Task: estimate the hybrid DFT (HSE06) result for Hf2RuCu (Fm-3m, #225).
Answer: density of states within about 0.2 eV of the Fermi energy 0.485 states/eV per atom, mean carrier speed at the Fermi energy 4.271 10⁵ m/s, Voigt–Reuss–Hill shear modulus 57.36 GPa, E_VRH 154.5 GPa, C11 220.1 GPa and C12 142.5 GPa

Task: estimate the DFT (r2SCAN) result for CsCl-type strontium monotelluride.
Answer: cell volume per atom 33.9 Å^3/atom